With GFN1-xTB (tight binding), we obtain for HfTi3O8 (Cm) (-3.6% biaxial strain in the (001) plane) (remark: doubtful) a hole mass (harmonic mean over directions) of 4.331 m_e.
Calculations on orthorhombic Li₃PO₄ (Pnma, orthorhombic) with mBJ (remark: doubtful) yield a hole mass (harmonic mean over directions) of 5.309 m_e.